Calculated properties

crystal & symmetry & system & method & result \\
\hline
orthorhombic HfZr$_3$O$_8$ & Amm2 & (001) in-plane biaxial strain of -3% & PBE0@PBE & theoretical band gap 7.07 eV \\
rhombohedral SnSb$_2$Se$_2$Te$_2$ & R$\bar{3}$m & (0001) in-plane biaxial strain of +0.8% & DFT-r2SCAN & strain normal to the (0001) plane -0.996 % \\
rhombohedral Li$_4$PCl & R$\bar{3}$m & (0001) in-plane biaxial strain of -4.5% & HSE06@PBE & theoretical smallest direct gap 1.364 eV \\
hexagonal titanium orthosilicate & P6$_3$mc & (0001) in-plane biaxial strain of -0.5% & DFT-r2SCAN & theoretical band gap 4.60 eV \\